First-principles data

At the r²SCAN+rVV10 shifted to the HSE06 gap level, NbP₂Se₆ (P1, No. 1) shows a theoretical onset above band gap of 0.07 eV, an onset of direct absorption at 10 per μm of 1.37 eV, a direct absorption at 589 nm of 6.9 per μm and an efficiency of an ideal solar cell 0.5 μm thick by direct absorption of 28.5 %.